LC-ωPBE gives TaNbAs2P2 in P-1 a mixing enthalpy with respect to C2/m NbAsP and C2/m TaAsP of -0.621 meV per atom.